{"formula": "trigonal Ga2Al6N7P", "sg": "P3m1", "xc": "DFT-PBEsol", "elastic constant C33 [GPa]": 307.7, "elastic constant C44 [GPa]": 71.05, "Poisson's ratio (Hill average)": 0.285, "Vickers hardness (empirical estimate) [GPa]": 12.96}
{"formula": "hexagonal ScCu2Al3", "sg": "P6/mmm", "xc": "DFT-PBEsol", "elastic constant C33 [GPa]": 235.6, "elastic constant C44 [GPa]": 82.73, "Poisson's ratio (Hill average)": 0.214}
{"formula": "tetragonal ordered AlAs0.25Sb0.75", "sg": "I-42m", "xc": "DFT-r2SCAN", "elastic constant C33 [GPa]": 92.54, "elastic constant C44 [GPa]": 44.68, "Poisson's ratio (Hill average)": 0.256, "Vickers hardness (empirical estimate) [GPa]": 5.294, "longitudinal speed of sound in a polycrystal [km/s]": 5.107, "transverse speed of sound in a polycrystal [km/s]": 2.924}
{"formula": "tetragonal Mg4HgSeTe4", "sg": "I-4", "xc": "DFT-r2SCAN", "elastic constant C33 [GPa]": 51.80, "elastic constant C44 [GPa]": 20.73, "Poisson's ratio (Hill average)": 0.339, "longitudinal speed of sound in a polycrystal [km/s]": 3.626, "transverse speed of sound in a polycrystal [km/s]": 1.790, "elastic Debye temperature [K]": 187.7}
{"formula": "trigonal Nb2W3Si3C8", "sg": "P3m1", "xc": "HSEsol", "elastic constant C33 [GPa]": 440.9, "elastic constant C44 [GPa]": 35.83, "Poisson's ratio (Hill average)": 0.365}
{"formula": "tetragonal Ca4AlSn3", "sg": "I4/mcm", "xc": "DFT-PBEsol", "elastic constant C33 [GPa]": 93.53, "elastic constant C44 [GPa]": 21.50, "Poisson's ratio (Hill average)": 0.244, "longitudinal speed of sound in a polycrystal [km/s]": 4.298, "transverse speed of sound in a polycrystal [km/s]": 2.501, "elastic Debye temperature [K]": 275.8}
{"formula": "tetragonal NbPd4", "sg": "I4/m", "xc": "DFT-PBEsol", "elastic constant C33 [GPa]": 289.9, "elastic constant C44 [GPa]": 112.9, "Poisson's ratio (Hill average)": 0.338, "longitudinal speed of sound in a polycrystal [km/s]": 5.301, "transverse speed of sound in a polycrystal [km/s]": 2.625, "elastic Debye temperature [K]": 356.3}
{"formula": "LaY3Au2", "sg": "P4/mmm", "xc": "DFT-PBEsol", "elastic constant C33 [GPa]": 66.21, "elastic constant C44 [GPa]": 34.47, "Poisson's ratio (Hill average)": 0.281, "longitudinal speed of sound in a polycrystal [km/s]": 3.277, "transverse speed of sound in a polycrystal [km/s]": 1.810, "elastic Debye temperature [K]": 202.9}
{"formula": "rhombohedral Ca3LaAl8", "sg": "R3m", "xc": "DFT-PBEsol", "elastic constant C33 [GPa]": 120.8, "elastic constant C44 [GPa]": 43.83, "Poisson's ratio (Hill average)": 0.219}
{"formula": "tetragonal Pd5Au2Te", "sg": "I4/mmm", "xc": "DFT-PBEsol", "elastic constant C33 [GPa]": 193.5, "elastic constant C44 [GPa]": 59.83, "Poisson's ratio (Hill average)": 0.412, "longitudinal speed of sound in a polycrystal [km/s]": 4.014, "transverse speed of sound in a polycrystal [km/s]": 1.549, "elastic Debye temperature [K]": 207.9}
{"formula": "hexagonal Sc6PtSe2", "sg": "P-62m", "xc": "DFT-PBEsol", "elastic constant C33 [GPa]": 125.6, "elastic constant C44 [GPa]": 61.80, "Poisson's ratio (Hill average)": 0.309, "longitudinal speed of sound in a polycrystal [km/s]": 4.857, "transverse speed of sound in a polycrystal [km/s]": 2.555, "elastic Debye temperature [K]": 315.9}
{"formula": "tetragonal Ba2RhAuN", "sg": "P4/mmm", "xc": "DFT-r2SCAN", "elastic constant C33 [GPa]": 249.8, "elastic constant C44 [GPa]": 17.76, "Poisson's ratio (Hill average)": 0.306, "longitudinal speed of sound in a polycrystal [km/s]": 3.648, "transverse speed of sound in a polycrystal [km/s]": 1.929, "elastic Debye temperature [K]": 219.7}
{"formula": "tetragonal Ba4CaZn", "sg": "P4/mmm", "xc": "DFT-PBEsol", "elastic constant C33 [GPa]": 19.13, "elastic constant C44 [GPa]": 10.51, "Poisson's ratio (Hill average)": 0.232, "longitudinal speed of sound in a polycrystal [km/s]": 2.495, "transverse speed of sound in a polycrystal [km/s]": 1.474, "elastic Debye temperature [K]": 135.6}
{"formula": "SrMgAgSn2", "sg": "I-4m2", "xc": "DFT-PBEsol", "elastic constant C33 [GPa]": 96.22, "elastic constant C44 [GPa]": 25.77, "Poisson's ratio (Hill average)": 0.286, "longitudinal speed of sound in a polycrystal [km/s]": 3.760, "transverse speed of sound in a polycrystal [km/s]": 2.059, "elastic Debye temperature [K]": 231.5}
{"formula": "tetragonal Pt4Ag5", "sg": "I4/mmm", "xc": "DFT-PBEsol", "elastic constant C33 [GPa]": 215.0, "elastic constant C44 [GPa]": 77.88, "Poisson's ratio (Hill average)": 0.371, "longitudinal speed of sound in a polycrystal [km/s]": 3.965, "transverse speed of sound in a polycrystal [km/s]": 1.798, "elastic Debye temperature [K]": 240.4}
{"formula": "trigonal GeBiTe3", "sg": "P-31m", "xc": "r2SCAN+D3(BJ)", "elastic constant C33 [GPa]": 24.93, "elastic constant C44 [GPa]": 9.22, "Poisson's ratio (Hill average)": 0.269}
{"formula": "rhombohedral Cs3Ag3P2", "sg": "R-3m", "xc": "DFT-r2SCAN", "elastic constant C33 [GPa]": 43.13, "elastic constant C44 [GPa]": 9.19, "Poisson's ratio (Hill average)": 0.342, "longitudinal speed of sound in a polycrystal [km/s]": 2.572, "transverse speed of sound in a polycrystal [km/s]": 1.262, "elastic Debye temperature [K]": 133.0}
{"formula": "hexagonal tantalum diboride", "xc": "DFT-r2SCAN", "elastic constant C33 [GPa]": 455.8, "elastic constant C44 [GPa]": 224.2, "Poisson's ratio (Hill average)": 0.228, "longitudinal speed of sound in a polycrystal [km/s]": 6.966, "transverse speed of sound in a polycrystal [km/s]": 4.134, "elastic Debye temperature [K]": 651.7, "measured": "Debye temperature 452 K (calorimetric, low temperature, acoustic modes only convention, low-temperature heat capacity)"}
{"formula": "YIr3Al2", "sg": "P6/mmm", "xc": "DFT-HSE06", "elastic constant C33 [GPa]": 347.5, "elastic constant C44 [GPa]": 95.24, "Poisson's ratio (Hill average)": 0.266, "longitudinal speed of sound in a polycrystal [km/s]": 5.292, "transverse speed of sound in a polycrystal [km/s]": 2.989, "elastic Debye temperature [K]": 387.0}
{"formula": "rhombohedral LuLaO2", "sg": "R-3m", "xc": "DFT-PBEsol", "elastic constant C33 [GPa]": 219.2, "elastic constant C44 [GPa]": 107.5, "Poisson's ratio (Hill average)": 0.213, "longitudinal speed of sound in a polycrystal [km/s]": 5.219, "transverse speed of sound in a polycrystal [km/s]": 3.153, "elastic Debye temperature [K]": 425.4}
{"formula": "rhombohedral CdZn3Se3Te", "sg": "R3m", "xc": "DFT-PBEsol", "elastic constant C33 [GPa]": 98.12, "elastic constant C44 [GPa]": 20.23, "highest zone-centre vibration of the computed cell [cm⁻¹]": 203.2, "Poisson's ratio (Hill average)": 0.322, "longitudinal speed of sound in a polycrystal [km/s]": 3.994, "transverse speed of sound in a polycrystal [km/s]": 2.046}
{"formula": "tetragonal CsK2InBr4", "sg": "I4/mmm", "xc": "DFT-r2SCAN", "elastic constant C33 [GPa]": 37.27, "elastic constant C44 [GPa]": 3.42, "Poisson's ratio (Hill average)": 0.314, "longitudinal speed of sound in a polycrystal [km/s]": 2.673, "transverse speed of sound in a polycrystal [km/s]": 1.392, "elastic Debye temperature [K]": 135.7}
{"formula": "tetragonal Ca4La2As3O2", "sg": "I4/mmm", "xc": "DFT-PBEsol", "elastic constant C33 [GPa]": 140.4, "elastic constant C44 [GPa]": 33.10, "Poisson's ratio (Hill average)": 0.254, "longitudinal speed of sound in a polycrystal [km/s]": 5.142, "transverse speed of sound in a polycrystal [km/s]": 2.951, "elastic Debye temperature [K]": 345.9}
{"formula": "hexagonal Y2PTe", "sg": "P63/mmc", "xc": "DFT-PBEsol", "elastic constant C33 [GPa]": 142.4, "elastic constant C44 [GPa]": 70.43, "Poisson's ratio (Hill average)": 0.233, "longitudinal speed of sound in a polycrystal [km/s]": 5.169, "transverse speed of sound in a polycrystal [km/s]": 3.050, "elastic Debye temperature [K]": 344.3}
{"formula": "tetragonal ZrTi2TaGe2", "sg": "P4mm", "xc": "DFT-PBEsol", "elastic constant C33 [GPa]": 312.7, "elastic constant C44 [GPa]": 87.29, "Poisson's ratio (Hill average)": 0.302, "longitudinal speed of sound in a polycrystal [km/s]": 5.462, "transverse speed of sound in a polycrystal [km/s]": 2.911, "elastic Debye temperature [K]": 379.1}
{"formula": "trigonal HfTi3As2P2", "sg": "P3m1", "xc": "DFT-PBEsol", "elastic constant C33 [GPa]": 245.4, "elastic constant C44 [GPa]": 140.2, "Poisson's ratio (Hill average)": 0.239, "longitudinal speed of sound in a polycrystal [km/s]": 6.212, "transverse speed of sound in a polycrystal [km/s]": 3.637, "elastic Debye temperature [K]": 472.6}
{"formula": "tetragonal Nb5IrRh4", "sg": "P4/mmm", "xc": "DFT-PBEsol", "elastic constant C33 [GPa]": 413.1, "elastic constant C44 [GPa]": 122.2, "Poisson's ratio (Hill average)": 0.334, "longitudinal speed of sound in a polycrystal [km/s]": 5.701, "transverse speed of sound in a polycrystal [km/s]": 2.844, "elastic Debye temperature [K]": 382.0}
{"formula": "hexagonal Mg2PdAl", "sg": "P63/mmc", "xc": "DFT-PBEsol", "elastic constant C33 [GPa]": 112.8, "elastic constant C44 [GPa]": 47.73, "Poisson's ratio (Hill average)": 0.271, "longitudinal speed of sound in a polycrystal [km/s]": 5.729, "transverse speed of sound in a polycrystal [km/s]": 3.211, "elastic Debye temperature [K]": 407.3}
{"formula": "hexagonal CaVGe3", "sg": "P63/mmc", "xc": "DFT-PBEsol", "elastic constant C33 [GPa]": 157.8, "elastic constant C44 [GPa]": 60.36, "Poisson's ratio (Hill average)": 0.262, "longitudinal speed of sound in a polycrystal [km/s]": 5.414, "transverse speed of sound in a polycrystal [km/s]": 3.073, "elastic Debye temperature [K]": 386.6}
{"formula": "trigonal Ca2Ni3CuSi2", "sg": "P3m1", "xc": "DFT-PBEsol", "elastic constant C33 [GPa]": 116.8, "elastic constant C44 [GPa]": 23.30, "Poisson's ratio (Hill average)": 0.276, "longitudinal speed of sound in a polycrystal [km/s]": 5.541, "transverse speed of sound in a polycrystal [km/s]": 3.081, "elastic Debye temperature [K]": 399.8}
{"formula": "tetragonal Ti4FePd3", "sg": "P4/mmm", "xc": "DFT-PBEsol", "elastic constant C33 [GPa]": 275.3, "elastic constant C44 [GPa]": 56.76, "Poisson's ratio (Hill average)": 0.358, "longitudinal speed of sound in a polycrystal [km/s]": 5.595, "transverse speed of sound in a polycrystal [km/s]": 2.631, "elastic Debye temperature [K]": 362.5}
{"formula": "Sc2ZrAl5", "sg": "I4/mmm", "xc": "DFT-PBEsol", "elastic constant C33 [GPa]": 189.8, "elastic constant C44 [GPa]": 86.86, "Poisson's ratio (Hill average)": 0.190, "longitudinal speed of sound in a polycrystal [km/s]": 7.236, "transverse speed of sound in a polycrystal [km/s]": 4.479, "elastic Debye temperature [K]": 562.9}